Formula, Symmetry, Functional, Remark, Result
RbSrMnI₅, C2/c, r2SCAN+U+rVV10, -, enthalpy of formation -1.4 eV per atom
Ti₃Ni₄Ga₂, P3̄m1, DFT-r2SCAN, -, V/N 13 Å³ per atom
K₃LaNd₂Te₆, C2/m, DFT-HSE06, 4f levels left out, calculated smallest direct gap 2.48 eV; calculated energy gap including spin-orbit interaction 1.70 eV; calculated smallest same-k valence-to-conduction gap with SOC 2.36 eV
TaMn₄Ru, F4̄3m, DFT-r2SCAN, -, V/N 13 Å³ per atom
MgPdAg₂, P4/mmm, DFT-r2SCAN, -, mean net atomic charge of Mg from Bader analysis 1.58 e; mean net atomic charge of Pd from Bader analysis -0.79 e; mean net atomic charge of Ag from Bader analysis -0.40 e
Li₅BiO₅, C2/m, DFT-r2SCAN, -, Pugh ratio (K/G) 1.56; vl 5.96 km/s; transverse elastic wave velocity vt 3.51 km/s; average sound speed v_avg 3.89 km/s; θD 528 K; κ_min 1.5 W/m-K
MgTi₂Ni₃, P4/mmm, DFT-r2SCAN, -, zz component of the Mg electric-field-gradient tensor in its principal axis system -1.14 ×10²¹ V/m²; Mg-site field-gradient asymmetry parameter 0.00; Mg quadrupolar coupling constant CQ (absolute value) 5.50 MHz; highest NQR transition frequency for Mg 1.65 MHz; zz component of the Ti electric-field-gradient tensor in its principal axis system 0.89 ×10²¹ V/m²; Ti-site field-gradient asymmetry parameter 0.00
C₉H₅N₂NiS₂, C2/c, r2SCAN+rVV10, -, V/N 13 Å³ per atom
Ti4NiIr, P4/mmm, DFT-r2SCAN, -, Re(ε) at 633 nm 3.6; ε″(633 nm) 29
Pd₁₄PtCu, Amm2, DFT-r2SCAN, -, saturation magnetization 0.28 T; spin polarization of the density of states at the Fermi level -59 %
Ca₂NiMnCm₂O₈, Cm, DFT-HSE06, -, magnitude of the largest Cm magnetic moment within an atomic sphere 6.40 Bohr magnetons; largest magnitude of the magnetisation integrated over one Mn-centred atomic sphere 2.65 Bohr magnetons; largest magnitude of the magnetisation integrated over one Ni-centred atomic sphere 1.65 Bohr magnetons
Cr2GaC, P63/mmc, DFT-r2SCAN, -, ε2 at 3 eV excluding the intraband (Drude) term 14; ε2 at 5 eV excluding the intraband (Drude) term 14
ScMgAl, P6₃/mmc, DFT-r2SCAN, -, modulus of rigidity (G) 52.2 GPa; elastic modulus (E) 124 GPa; Poisson ratio 0.19; theoretical density 2.60 g/cm³; bulk modulus 66.5 GPa; universal anisotropic index 0.02
K₃Ca(PO₄)₂, C2/m, DFT-r2SCAN, -, me* at 6° from [101] 0.91 m₀; me* at 11° from [101̄] 8.8 m₀; electron effective mass along the b axis 8.9 m₀
CeRhGe, Pnma, DFT-r2SCAN, -, 5d-projected electron count per Ce site in the occupied bands 2.3; normalized first moment of the occupied Ce 5d projected density of states about EF -2.59 eV; 4f-projected electron count per Ce site in the occupied bands 1.1; normalized first moment of the occupied Ce 4f projected density of states about EF -0.52 eV; 4d-projected electron count per Rh site in the occupied bands 8.3; normalized first moment of the occupied Rh 4d projected density of states about EF -2.63 eV
V₂Pd₈Zn, C2/m, DFT-r2SCAN, -, net spin moment 0.0 μ_B/atom
SrCoWO₆, C2, DFT-HSE06, -, calculated bandgap energy 3.0 eV
ZrTi₂Ru, P4/mmm, DFT-r2SCAN, -, ωp 4.44 eV; rms band velocity at the Fermi level 3.89 ×10⁵ m/s; resistivity–mean free path product (ρλ) 10.0 ×10⁻¹⁶ Ω m²; lowest free-carrier plasma energy 3.69 eV; maximum Drude plasma frequency 4.77 eV; ρλ product along the best axis 8.58 ×10⁻¹⁶ Ω m²
CaHf2P3, P-3m1, DFT-r2SCAN, -, elastic tensor component C11 204 GPa; elastic tensor component C12 51.8 GPa; elastic tensor component C13 64.3 GPa; elastic tensor component C33 184 GPa; elastic tensor component C44 87.2 GPa; elastic tensor component C14 27.5 GPa
C₁₀H₁₂F₆FeN₄O₆S₂, P1̄, r2SCAN+rVV10, -, K0 13 GPa
AlRh₂O₆, P4₂/mnm, DFT-r2SCAN, -, 3p-projected electron count per Al site in the occupied bands 0.6; normalized first moment of the occupied Al 3p projected density of states about EF -5.16 eV; 4d-projected electron count per Rh site in the occupied bands 6.9; normalized first moment of the occupied Rh 4d projected density of states about EF -3.56 eV; 2p-projected electron count per O site in the occupied bands 4.9; normalized first moment of the occupied O 2p projected density of states about EF -3.91 eV
V₂MnGa, Immm, DFT-r2SCAN, -, interband ε2 averaged over 800–2500 nm 19
ScTiS₃, C2/m, DFT-r2SCAN, -, zz component of the Sc electric-field-gradient tensor in its principal axis system 0.61 ×10²¹ V/m²; Sc-site field-gradient asymmetry parameter 0.09; Sc quadrupolar coupling constant CQ (absolute value) 3.24 MHz; highest NQR transition frequency for Sc 0.693 MHz; zz component of the Ti electric-field-gradient tensor in its principal axis system 2.29 ×10²¹ V/m²; Ti-site field-gradient asymmetry parameter 0.93
Fr₂OsBr₆, Fm3̄m, r2SCAN+rVV10, -, mean Bader basin volume V_Bader of Fr 39.8 Å^3; mean Bader basin volume V_Bader of Os 15.5 Å^3; mean Bader basin volume V_Bader of Br 35.2 Å^3
NaBiPo2, R-3m, r2SCAN with spin–orbit coupling, -, electronic band gap at the r2SCAN+SOC level 0.00 eV
FrMoF6, Immm, r2SCAN+U, -, first-neighbor distance r(Mo–F) 1.88 Å; first-neighbor distance r(Fr–F) 3.06 Å
Ag2HfTe3, C2/m, r2SCAN+rVV10 shifted to the HSE06 gap, -, n∞ 3.38; electronic part of the relative permittivity (εel) 11.4; index of refraction at 589 nm 3.91; birefringence in the long-wavelength limit 0.254; Δn at 589 nm 0.550; photon energy hν at the 1 per micron onset of direct absorption 1.30 eV
K₂Mn₃Br₈, C2/m, r2SCAN+U+rVV10, -, V/N 31 Å³ per atom
Sc8GaC4, I4/m, DFT-r2SCAN, -, V/N 17 Å³ per atom
Sr₂Ag₃GaAl₄, P4̄m2, DFT-r2SCAN, -, reflectivity at 450 nm 50 %; reflectivity at 550 nm 68 %; reflectivity at 633 nm 69 %; reflectivity at 650 nm 67 %
La₄GeTeSe₂, P2/m, r2SCAN+rVV10, -, 5d-projected electron count per La site in the occupied bands 2.1; 4f-projected electron count per La site in the occupied bands 0.2; normalized first moment of the occupied La 4f projected density of states about EF -2.10 eV; 4s-projected electron count per Ge site in the occupied bands 1.4; normalized first moment of the occupied Ge 4s projected density of states about EF -7.71 eV; 4p-projected electron count per Ge site in the occupied bands 3.0
Pt₂PdGe, Fmmm, DFT-r2SCAN, -, D(EF) with spin-orbit interaction 0.13 per eV per atom